Computed values

HSE06 on r2SCAN geometries run on a-InGaZnO4, O atom (bonded to 2 In and 2 Ga; 3.36 Å from the defect) at an O vacancy (charge 0; the missing O was bonded to 3 In and 1 Zn; nearest metals Zn at 1.6 Å, In at 2.0 Å, In at 2.3 Å, In at 2.5 Å and Zn at 3.0 Å) (remark: such values missed their lab check; a learned potential made the glass) finished: C_Q(¹⁷O) = 2.81 MHz